Simulation summary

As3In4N (No. 160) by DFT-r2SCAN -> density of states within about 0.2 eV of the Fermi energy 0.080 states/eV per atom